Simulation summary

According to scalar-relativistic r²SCAN, an isolated In⁰–Ta⁰ atom pair (lowest-energy spin-unrestricted solution found) has a net number of unpaired spins at a separation of 1.6 Å of 4, a net number of unpaired spins at a separation of 1.8 Å of 2, a net number of unpaired spins at a separation of 2 Å of 6, a net number of unpaired spins at a separation of 2.2 Å of 6, a net number of unpaired spins at a separation of 2.4 Å of 6 and a net number of unpaired spins at a separation of 2.6 Å of 4.
At the scalar-relativistic ωB97M-V level, an isolated Rh⁰–Te⁰ atom pair (lowest-energy spin-unrestricted solution found) (remark: unlike r2SCAN's) shows a net number of unpaired spins at a separation of 0.5 Å of 3 and a net number of unpaired spins at a separation of 1.5 Å of 3.